Calculated properties

Q: What does PET-OMat-S (machine-learned potential) give for orthorhombic Cu₂InSn in #59 (starting from the Pmmn structure)?
A: The frequency of the lowest Γ-point optical mode (negative values denote imaginary frequencies) is 33.56 cm^-1.

Q: What does HISS give for TiNb15 in Pm-3m?
A: The frequency of the lowest Γ-point optical mode (negative values denote imaginary frequencies) is 64.28 cm^-1.

Task: estimate the SevenNet-0 (machine-learned potential) result for tetragonal Hg₂Cd₅S₇ in #119.
Answer: frequency of the lowest Γ-point optical mode (negative values denote imaginary frequencies) 16.83 cm^-1

Q: What does r2SCAN give for Ni3Mn3Ga2 in Pmmm (remark: not the ground state; doubtful)?
A: The frequency of the lowest Γ-point optical mode (negative values denote imaginary frequencies) is 132.7 cm^-1.

Q: What does PBEsol give for ScSn2N3 in P-3m1?
A: The frequency of the lowest Γ-point optical mode (negative values denote imaginary frequencies) is -564.5 cm^-1.

Task: estimate the SevenNet-l3i5 (machine-learned potential) result for cubic Cr₆GaP in #200.
Answer: frequency of the lowest Γ-point optical mode (negative values denote imaginary frequencies) 165.5 cm^-1

Q: What does MACE-MPA-0 (machine-learned potential) give for trigonal Ba₃CaRu₂S₉ in #164?
A: The frequency of the lowest Γ-point optical mode (negative values denote imaginary frequencies) is -129.3 cm^-1.

Task: estimate the PBEsol result for cubic Nb₆FePd in #200.
Answer: frequency of the lowest Γ-point optical mode (negative values denote imaginary frequencies) 116.7 cm^-1

Q: What does PET-OMat-S (machine-learned potential) give for tetragonal Y₂IrCo in #123?
A: The frequency of the lowest Γ-point optical mode (negative values denote imaginary frequencies) is 92.29 cm^-1.

Q: What does SevenNet-l3i5+D3(BJ) (machine-learned potential) give for orthorhombic HgBr₂ in #36 (under 1.5 GPa pressure)?
A: The frequency of the lowest Γ-point optical mode (negative values denote imaginary frequencies) is 19.05 cm^-1.

Q: What does MACE-MPA-0 (machine-learned potential) give for Co5Ge in P-3m1?
A: The frequency of the lowest Γ-point optical mode (negative values denote imaginary frequencies) is 65.65 cm^-1.

Task: estimate the PET-OMat-S (machine-learned potential) result for tetragonal AgCo₃Al₄ in #123.
Answer: frequency of the lowest Γ-point optical mode (negative values denote imaginary frequencies) 65.55 cm^-1